TASK gives SrPtPb in P213 (+3% biaxial strain in the (001) plane) a density of electronic states g(E) within roughly 0.4 eV on either side of the Fermi level of 0.411 states/eV per atom. r²SCAN+D3(BJ) predicts that monoclinic HfSn3TeS7 in No. 6 has a density of electronic states g(E) within roughly 0.4 eV on either side of the Fermi level of 0.105 states/eV per atom. r2SCAN gives monoclinic Ta3Pt2Ni in No. 11 a density of electronic states g(E) within roughly 0.4 eV on either side of the Fermi level of 0.731 states/eV per atom, a shear modulus (VRH average) of 62.59 GPa, a VRH Young's modulus of 172.7 GPa, a Poisson's ratio from the Hill-averaged bulk and shear moduli of 0.379, a longitudinal wave speed cL in a polycrystal of 4.359 km/s and a shear sound speed (polycrystalline) of 1.923 km/s. r2SCAN gives VW3O8 in Imm2 a density of electronic states g(E) within roughly 0.4 eV on either side of the Fermi level of 0.316 states/eV per atom. LDA predicts that tetragonal Ti8Mn3Ag in No. 123 has a density of electronic states g(E) within roughly 0.4 eV on either side of the Fermi level of 1.185 states/eV per atom. vdW-DF2 predicts that LiCuSnTe3 in P21/m has a density of electronic states g(E) within roughly 0.4 eV on either side of the Fermi level of 0.255 states/eV per atom. LDA predicts that SrAg2CuF8 in I-4 has a density of electronic states g(E) within roughly 0.4 eV on either side of the Fermi level of 0.353 states/eV per atom, a spin polarization near the Fermi level of 17.44 % and a maximum atom-resolved spin moment of 0.520 μ_B. r2SCAN predicts that tetragonal ordered CoNiGe0.5Si0.5 in No. 123 has a density of electronic states g(E) within roughly 0.4 eV on either side of the Fermi level of 0.766 states/eV per atom. LDA predicts that tetragonal Ru2VO6 in No. 113 has a density of electronic states g(E) within roughly 0.4 eV on either side of the Fermi level of 0.515 states/eV per atom. PBEsol gives trigonal Ba3La6CoCu2 in No. 163 a density of electronic states g(E) within roughly 0.4 eV on either side of the Fermi level of 1.509 states/eV per atom, a maximum zone-centre vibrational frequency of the computational cell of 145.8 cm-1 and a ΔE relative to the P-31m ordered structure (67% unlike pairs) of -2.788 meV per atom. AM05 predicts that triclinic ordered HfPtZn0.75Cd0.25 in No. 2 (+2.4% biaxial (010) strain at constant perpendicular cell length) has a density of electronic states g(E) within roughly 0.4 eV on either side of the Fermi level of 0.443 states/eV per atom. BLYP gives cubic ScZrP2 in No. 227 a density of electronic states g(E) within roughly 0.4 eV on either side of the Fermi level of 0.377 states/eV per atom.